Computed values

## TeSe2 (C2)
r2SCAN+rVV10 results
density: 5.47 g cm⁻³
E_hull (compound itself excluded from the hull): -5 meV atom⁻¹
cohesive energy per atom: 2.63 eV per atom